Calculated properties

## Cs1 Na2 P1 (space group #59)
PET-OMat-S (machine-learned potential) results
bulk elastic modulus: 14 GPa

## YGaF6 (space group Fm-3m)
DFT-PBEsol results
bulk elastic modulus: 95 GPa

## Ni4 Pt3 Sn1 (space group #12)
PET-OMat-S (machine-learned potential) results
bulk elastic modulus: 191 GPa

## Ba3 O3 S4 Ti2 (space group #173)
CHGNet 0.3.0 (machine-learned potential) results
bulk elastic modulus: 36 GPa

## Ag1 Pd1 Sr2 (space group #11)
MACE-MPA-0 (machine-learned potential) results
bulk elastic modulus: 31 GPa

## Bi3 In3 Te8 Zr1 (space group #166)
PET-OMAD-S (machine-learned potential) results
bulk elastic modulus: 35 GPa

## Al5 Ni2 Ta1 (space group #139), at 6 GPa
DFT-PBEsol results
bulk elastic modulus: 175 GPa

## B2 Cl3 I3 (space group #174)
PET-OMAD-S+D3(BJ) (machine-learned potential) results
bulk elastic modulus: 7 GPa